formula, symmetry, case, theory, result
Sr4Ge4SeS7, P21, -, HSE06, computed electronic band gap 2.08 eV
CsTaP₂O₈, R-3, temperature: 300, r²SCAN, "r2SCAN Boltzmann-transport lattice thermal conductivity κl along the best-conducting direction at room temperature 1.88 W/m·K; κL (avg., isotopically pure, 300 K, r2SCAN-BTE) 1.49 W/m·K; four-phonon (4ph) share of scattering among the phonons responsible for heat transport at room temperature from the Peierls–Boltzmann equation in r2SCAN 27 %; phonon mean free path at 50% cumulative lattice thermal conductivity at room temperature (BTE, r2SCAN) 5.4 nm"
YCuPb, P63mc, -, r²SCAN, net magnetic moment μ 0.00 μB/atom
rocksalt RbBr, Fm-3m, -, perturbation theory for the dielectric response (r²SCAN), clamped-ion dielectric constant ε∞ for polaron modeling 2.45